ωB97X-D3(BJ) run on pre-reaction complex of the gas-phase ligand exchange Mo(CH3)3Cl2 + Al(CH3)3 → Mo(CH3)4Cl + Al(CH3)2Cl, spin multiplicity 2 finished: Mo–Cl distance (bond broken in the reaction) = 2.36 Å, Mayer bond order of the reaction's scissile Mo–Cl bond = 0.90, Al–C distance (bond broken in the reaction) = 1.97 Å, Mayer bond order of the reaction's scissile Al–C bond = 1.03, Mo-C bond distance (bond that forms during the reaction) = 3.83 Å, Mayer bond order of the Mo–C bond formed in the reaction = 0.00
ωB97X-D3(BJ) run on insertion reaction MoOCl4 + SiHCl → MoO(SiHCl2)Cl3 in the gas phase finished: interatomic distance of the former Mo–Cl bond in the product = 3.87 Å, MBO of the broken Mo–Cl bond in the product = 0.03, r_Mo–Si (new bond, product geometry) = 2.55 Å, Mayer bond order (MBO) of the newly formed Mo–Si bond in the product = 0.83, r_Si–Cl (new bond, product geometry) = 2.04 Å, Mayer bond order (MBO) of the newly formed Si–Cl bond in the product = 1.19
ωB97X-D3(BJ) run on protolytic elimination of HCl from MoCl2F2 + HF to form MoClF3 in the gas phase finished: internuclear separation of the reacting Mo–Cl bond in the first reactant = 2.23 Å, Mayer bond order in reactant 1 of the Mo–Cl bond involved in the reaction = 1.11, Hirshfeld atomic charge on molybdenum in reactant 1 = 0.81 e, bond distance d(H–F) (reactant 2, reacting bond) = 0.93 Å, Mayer bond order in reactant 2 of the H–F bond involved in the reaction = 0.97
ωB97X-D3(BJ) run on the gas-phase ligand exchange MoCp2Cl2 + SiH3N(CH3)2 → Mo(N(CH3)2)Cp2Cl + SiH3Cl finished: internuclear separation of the reacting Mo–Cl bond in the first reactant = 2.44 Å, Mayer bond order in reactant 1 of the Mo–Cl bond involved in the reaction = 0.91, Hirshfeld atomic charge on molybdenum in reactant 1 = 0.50 e, bond distance d(Si–N) (reactant 2, reacting bond) = 1.72 Å, Mayer bond order in reactant 2 of the Si–N bond involved in the reaction = 1.11, Hirshfeld atomic charge q(Si) in the second reactant = 0.34 e
ωB97X-D3(BJ) run on reactant complex (RC) of the protolysis MoOCl3F(g) + HF(g) → MoOCl2F2(g) + HCl(g), total electron spin 0 finished: Mo–Cl distance (bond broken in the reaction) = 2.32 Å, Mayer bond order of the reaction's scissile Mo–Cl bond = 0.98, H–F distance (bond broken in the reaction) = 0.94 Å, Mayer bond order of the reaction's scissile H–F bond = 0.91, Mo-F bond distance (bond that forms during the reaction) = 2.59 Å, Mayer bond order of the Mo–F bond formed in the reaction = 0.18
ωB97X-D3(BJ) run on TS for the abstraction MoCl4 + GeH3 → MoCl3 + GeH3Cl in the gas phase, quartet PES finished: length of the breaking Mo–Cl bond = 2.34 Å, Mayer bond order of the breaking Mo–Cl bond = 0.81, length of the developing germanium–chlorine bond = 2.54 Å, forming-bond Ge-Cl Mayer BO = 0.37
ωB97X-D3(BJ) run on the transition state of the gas-phase protolysis Mo((CH3)3CN)2Cl2 + HI → Mo((CH3)3CN)2ClI + HCl, singlet path finished: length of the breaking Mo–Cl bond = 2.51 Å, Mayer bond order of the breaking Mo–Cl bond = 0.63, length of the breaking H–I bond = 1.79 Å, Mayer bond order of the breaking H–I bond = 0.60, length of the developing molybdenum–iodine bond = 2.91 Å, forming-bond Mo-I Mayer BO = 0.55
ωB97X-D3(BJ) run on bimolecular gas-phase abstraction step GeH3 + MoCl4 → GeH3Cl + MoCl3 finished: internuclear separation of the reacting Mo–Cl bond in the first reactant = 2.22 Å, Mayer bond order in reactant 1 of the Mo–Cl bond involved in the reaction = 1.12, Hirshfeld atomic charge on molybdenum in reactant 1 = 0.61 e
ωB97X-D3(BJ) run on gas-phase ligand exchange between MoO2I2 and SiCl4 to form MoO2ClI and SiCl3I finished: Mo-Cl distance (new bond, first product) = 2.24 Å, first-product Mayer bond order for the newly created Mo–Cl bond = 1.00, charge on Mo in the first product from Hirshfeld population analysis = 0.82 e, interatomic distance R(Si-I) of the newly created bond in the second product = 2.39 Å, Mayer bond order between the newly bonded Si and I atoms in the second product = 1.24, Hirshfeld charge of the silicon atom in the second product = 0.29 e